formula & case & functional & remark & result \\
\hline
a-InGaZnO4 model prepared by cooling at 3 K/ps & O atom (bonded to 3 In and 1 Ga; 3.27 Å from the defect) at interstitial H (charge -1; as a hydroxyl; nearest metals Ga at 2.4 Å, Ga at 2.4 Å, In at 2.6 Å, In at 2.7 Å and In at 2.9 Å) & LAK on r2SCAN geometries & such values missed their lab check; a learned potential made the glass; metals trap two of the electrons, and in HSE06 such forms are almost never as stable as charge +1 & ¹⁷O quadrupole coupling constant (C_Q) 1.45 MHz \\
amorphous In-Ga-Zn oxide (In:Ga:Zn = 2:1:1) & O atom (neighbours Zn at 1.90 Å (which has 4 O), Zn at 2.01 Å (4 O), In at 2.17 Å (5 O), In at 2.25 Å (5 O); 2.56 Å from the defect) at an O vacancy holding two H (charge 0; as two H on metals; the missing O was bonded to 1 In, 1 Ga and 2 Zn; nearest metals In at 1.9 Å, Ga at 2.0 Å, Zn at 2.1 Å, Zn at 2.2 Å and Zn at 3.6 Å) & LAK on r2SCAN geometries & such values missed their lab check; a learned potential made the glass & ¹⁷O quadrupole coupling constant (C_Q) 3.36 MHz; asymmetry ηQ of the quadrupole coupling tensor 0.24 \\
a-In–Ga–Zn–O with cation ratio In:Ga:Zn = 3:1:2 & O atom (bonded to 2 In and 1 Ga; 3.99 Å from the defect) at interstitial H (charge +1; as a hydroxyl; nearest metals Zn at 2.3 Å, Ga at 2.4 Å, Zn at 2.7 Å, In at 2.8 Å and Ga at 2.9 Å) & LAK on r2SCAN geometries & such values missed their lab check; a learned potential made the glass & ¹⁷O quadrupole coupling constant (C_Q) 5.12 MHz \\
amorphous Ga-Zn mixed oxide with a molar Ga-to-Zn ratio of 1:2 & O atom (bonded to 3 Zn; 3.23 Å from the defect) at an O vacancy (charge 0; the missing O was bonded to 1 Ga and 2 Zn; nearest metals Ga at 1.5 Å, Zn at 1.6 Å, Zn at 2.0 Å, Ga at 3.1 Å and Zn at 3.6 Å) & r2SCAN & such values missed their lab check; a learned potential made the glass & ¹⁷O quadrupole coupling constant (C_Q) 3.65 MHz; asymmetry ηQ of the quadrupole coupling tensor 0.25 \\
amorphous In-Zn oxide (In:Zn = 1:3) & O atom (bonded to 1 In and 3 Zn; 3.58 Å from the defect) at an O vacancy (charge +2; the missing O was bonded to 2 In and 2 Zn; nearest metals In at 2.1 Å, Zn at 2.6 Å, Zn at 2.6 Å, In at 2.7 Å and Zn at 3.2 Å) & r2SCAN & such values missed their lab check; a learned potential made the glass; includes a lasting rearrangement of the glass & ¹⁷O quadrupole coupling constant (C_Q) 1.63 MHz; asymmetry ηQ of the quadrupole coupling tensor 0.31 \\
amorphous In-Zn mixed oxide with a molar In-to-Zn ratio of 1:2 & O atom (bonded to 1 In and 3 Zn; 3.47 Å from the defect) at interstitial H (charge +1; as a hydroxyl; nearest metals Zn at 2.4 Å, Zn at 2.6 Å, Zn at 2.6 Å, Zn at 2.6 Å and Zn at 2.7 Å) & LAK on r2SCAN geometries & such values missed their lab check; a learned potential made the glass; the structure isn't a minimum in HSE06 & ¹⁷O quadrupole coupling constant (C_Q) -1.17 MHz \\
amorphous In-Ga oxide (In:Ga = 1:1) & O atom (bonded to 1 In and 2 Ga; 2.54 Å from the defect) at an O vacancy holding one H (charge -1; as H on metal; the missing O was bonded to 1 In and 2 Ga; nearest metals In at 1.5 Å, Ga at 1.7 Å, Ga at 2.7 Å, Ga at 3.5 Å and In at 3.7 Å) & LAK on r2SCAN geometries & such values missed their lab check; a learned potential made the glass; metals trap two of the electrons, and in HSE06 such forms are almost never as stable as charge +1 & ¹⁷O quadrupole coupling constant (C_Q) 5.09 MHz \\
amorphous In-Zn mixed oxide with a molar In-to-Zn ratio of 2:1 & O atom (bonded to 2 In and 2 Zn; 2.78 Å from the defect) at interstitial H (charge -1; as a hydroxyl; nearest metals Zn at 2.2 Å, In at 2.6 Å, Zn at 2.9 Å, In at 3.1 Å and In at 3.1 Å) & LAK on r2SCAN geometries & such values missed their lab check; a learned potential made the glass; the structure isn't a minimum in HSE06; it may ionize in a larger cell; metals trap two of the electrons, and in HSE06 such forms are almost never as stable as charge +1; includes a lasting rearrangement of the glass; the sign means little, as η is near 1 & ¹⁷O quadrupole coupling constant (C_Q) 1.36 MHz \\
a-In–Ga–Zn–O with cation ratio In:Ga:Zn = 2:3:1 & O atom (bonded to 2 In and 1 Ga; 3.86 Å from the defect) at interstitial H (charge +1; as a hydroxyl; nearest metals Ga at 2.4 Å, In at 2.6 Å, In at 2.9 Å, Zn at 3.0 Å and Ga at 3.1 Å) & r2SCAN & such values missed their lab check; a learned potential made the glass; includes a lasting rearrangement of the glass & ¹⁷O quadrupole coupling constant (C_Q) 4.83 MHz; asymmetry ηQ of the quadrupole coupling tensor 0.41 \\
amorphous In-Ga-Zn oxide (In:Ga:Zn = 1:1:4) & O atom (bonded to 1 In and 3 Zn at 1.97 to 2.12 Å), defect-free, quenched sample 3 & r2SCAN with semicore states & such values missed their lab check; a learned potential made the glass & ¹⁷O quadrupole coupling constant (C_Q) 2.15 MHz \\
a-In–Ga–Zn–O with cation ratio In:Ga:Zn = 2:1:2 & O atom (bonded to 2 In and 1 Ga; 3.12 Å from the defect) at an O vacancy (charge 0; the missing O was bonded to 3 In and 1 Ga; nearest metals Ga at 1.6 Å, In at 1.9 Å, In at 2.4 Å, In at 2.4 Å and Ga at 3.5 Å) & r2SCAN & such values missed their lab check; a learned potential made the glass & ¹⁷O quadrupole coupling constant (C_Q) 5.85 MHz; asymmetry ηQ of the quadrupole coupling tensor 0.14 \\
non-crystalline In2O3 & O atom (bonded to 4 In at 2.14 to 2.28 Å), undefected host, quenched structure no. 1 & r2SCAN with semicore states & such values missed their lab check; a learned potential made the glass & ¹⁷O quadrupole coupling constant (C_Q) -1.58 MHz \\
amorphous In-Ga-Zn oxide (In:Ga:Zn = 1:3:6) & O atom (bonded to 2 Ga and 2 Zn; 2.78 Å from the defect) at interstitial H (charge -1; as a hydroxyl; nearest metals Zn at 2.5 Å, Zn at 2.6 Å, Zn at 2.7 Å, Ga at 2.8 Å and Ga at 2.8 Å) & LAK on r2SCAN geometries & such values missed their lab check; a learned potential made the glass; metals trap two of the electrons, and in HSE06 such forms are almost never as stable as charge +1 & ¹⁷O quadrupole coupling constant (C_Q) -2.80 MHz \\
non-crystalline Ga2O3 & O atom (bonded to 3 Ga at 1.83 to 2.11 Å), undefected host, quenched structure no. 4 & r2SCAN & such values missed their lab check; a learned potential made the glass & ¹⁷O quadrupole coupling constant (C_Q) 5.18 MHz; asymmetry ηQ of the quadrupole coupling tensor 0.11 \\
a-In–Ga–Zn–O with cation ratio In:Ga:Zn = 10:1:1 & O atom (bonded to 3 In; 3.86 Å from the defect) at interstitial H (charge -1; as a hydroxyl; nearest metals In at 2.6 Å, Ga at 2.6 Å, Ga at 2.8 Å, In at 2.8 Å and In at 3.1 Å) & HSE06 on r2SCAN geometries & such values missed their lab check; a learned potential made the glass; it may ionize in a larger cell; metals trap two of the electrons, and in HSE06 such forms are almost never as stable as charge +1; includes a lasting rearrangement of the glass & ¹⁷O quadrupole coupling constant (C_Q) 4.60 MHz \\
amorphous In-Zn mixed oxide with a molar In-to-Zn ratio of 1:1 & O atom (bonded to 4 Zn; 2.82 Å from the defect) at an O vacancy (charge 0; the missing O was bonded to 1 In and 3 Zn; nearest metals Zn at 1.5 Å, Zn at 1.7 Å, Zn at 1.7 Å, Zn at 2.7 Å and In at 3.0 Å) & r2SCAN & such values missed their lab check; a learned potential made the glass; it may ionize in a larger cell; includes a lasting rearrangement of the glass & ¹⁷O quadrupole coupling constant (C_Q) -2.06 MHz; asymmetry ηQ of the quadrupole coupling tensor 0.66 \\